- indium aluminum arsenide InAl3As4 (P-43m, No. 215), Br on the As site, an ordered alloy: DD-RSH-CAM transition level above valence band (+2/0) 1.54 eV, transition level below conduction band (+2/0) 0.72 eV
- CuAl intermetallic (C2/m, No. 12), F at a vacancy of Cu near Cu on Al's site, replacing one 4i Al atom whose nearest neighbor is Cu at 2.43 Å, cell with β = 125°: r2SCAN relaxation volume (240-site supercell) 0.4 Å³, distance from the defect atom to the nearest Al atom 1.83 Å, Bader charge of the F defect atom -1.02 e
- wurtzite ZnO (P63mc, No. 186), Pt on the Zn site, in its lowest form at each charge: HSE06 (remark: the spin is unsure; not checked against measurements) transition level above the valence band top at a hydrostatic volume change of -1.5% (+2/+1) 0.672 eV, transition level above the valence band top at a hydrostatic volume change of +1.5% (+2/+1) 0.779 eV, transition level above the valence band top at -2% biaxial strain in the (001) plane (+2/+1) 0.678 eV, transition level above the valence band top at +2% biaxial strain in the (001) plane (+2/+1) 0.794 eV, transition level above the valence band top at -1% strain under uniaxial stress along [100] in the most favourable orientation (+2/+1) 0.670 eV, transition level above the valence band top at +1% strain under uniaxial stress along [100] in the most favourable orientation (+2/+1) 0.658 eV
- amorphous Ga-Zn oxide (Ga:Zn = 5:1), Zn atom (bonded to 4 O; 3.04 Å from the defect) at interstitial H (charge +1; as a hydroxyl; nearest metals Ga at 2.4 Å, Ga at 2.5 Å, Ga at 2.5 Å, Zn at 3.0 Å and Ga at 3.1 Å): r2SCAN (remark: not checked against measurements; a learned potential made the glass; without the cell's charged background, about 0.2 eV higher per unit of positive charge; with the core hole its sign may differ) initial-state Zn 1s binding-energy shift (relative to its element's mean in the defect-free film) 0.54 eV, initial-state Zn 1s binding-energy shift (relative to the same atom without the defect) 0.19 eV
- bare Si(100), with buckled dimers (p(2×2)), N atom (bonded to 2 C and Ta, and to Si of the surface; one of 2 alike) of intact adsorbed Ta(NtBu)(NEt2)3, coverage 0.42 per nm²: HSE06 ΔSCF on r²SCAN+rVV10 geometries (remark: not checked against measurements; at best metastable, as a reacted form is lower) core-level N 1s binding-energy shift (relative to N bonded to 2 C and Ta in gaseous Ta(NtBu)(NEt2)3) 1.29 eV
- amorphous In-Ga oxide (In:Ga = 1:2), O atom (bonded to 4 Ga; 3.25 Å from the defect) at an O vacancy holding one H (charge +1; as H on metal; the missing O was bonded to 1 In and 2 Ga; nearest metals Ga at 1.9 Å, In at 2.2 Å, Ga at 2.3 Å, Ga at 3.1 Å and Ga at 3.7 Å): r2SCAN (remark: such values missed their lab check; a learned potential made the glass) quadrupole coupling C_Q of ¹⁷O 2.80 MHz, field-gradient asymmetry η 0.71
- the reaction N2H4* → 2 NH2* on Rh(211) precovered with 1.7 (EtCp) per nm², 1.78 nm² cell: harmonic transition-state theory on r²SCAN+rVV10//rev-vdW-DF2 (remark: the same calculation in rev-vdW-DF2 missed its lab check on clean surfaces' barriers; the slab's lower magnetic state isn't used) log10 of the forward rate constant in s⁻¹ (200 °C) 10.0, log10 of the forward rate constant in s⁻¹ (300 °C) 10.6, log10 of the forward rate constant in s⁻¹ (400 °C) 11.1, log10 of the backward rate constant in s⁻¹ (300 °C, per site at unit coverages) -11.2
- pristine Mo(110), ordered monolayer of C6H6O (R-OH → RO* + ½ H2, R = phenyl), 4.77 molecules per nm², 2 per cell: rev-vdW-DF2 (remark: this kind of calculation missed its lab check) monolayer thickness (from the uncoated surface's top atom to the molecules', not counting H) 5.6 Å
- a-Ga-Zn-O (cation ratio Ga:Zn = 1:1), Zn atom (bonded to 4 O at 1.85 to 2.10 Å), defect-free, quenched sample 3: r²SCAN with semicore states (remark: such values missed their lab check; a learned potential made the glass) quadrupole coupling C_Q of ⁶⁷Zn 29.0 MHz
- orthorhombic-phase (100) Hf0.5Zr0.5O2 on top of a-SiO2, Si atom (bonded to 4 O at 1.58 to 1.69 Å; 2.7 Å from the defect's centre; 1.0 Å into the amorphous SiO2 from the interface) at an O vacancy with added H (charge +1; 0.4 Å into the orthorhombic Hf0.5Zr0.5O2 from the interface) in a stack: r²SCAN ΔSCF on HSE06 geometries (remark: atoms' shifts narrowly missed their lab check; one small model of the interface; the alloy is an ordered stand-in; includes a wider rearrangement of the stack; the frozen core made Si's shifts 12% too large in test molecules) core-level Si 2p binding-energy shift (relative to the same atom without the defect) 0.56 eV
- Ti(CH3NCH2)(N(CH3)2) adsorbed on Al-terminated Al3Ti(110) precovered with 8.6 C per nm², 1.4 nm² cell: optB88-vdW//rev-vdW-DF2 (remark: the same calculation in rev-vdW-DF2 missed its lab check on clean surfaces; the surface itself rearranges; the layer rearranges into a higher form than its reference, and a lower one may exist; the layer has a lower arrangement that the search missed; may include a further rebuilding of the surface) formation energy (against Ti(s), CH4(g), NH3(g) and H2(g)) 0.25 eV
- gas-phase dissociation Co(CO)2(NO)(NMe3)⁺ → Co(CO)2(NO) + NMe3⁺: ωB97M-V//ωB97X-D3(BJ) (remark: not checked against measurements; spin-contaminated) dissociation energy at 0 K 2.29 eV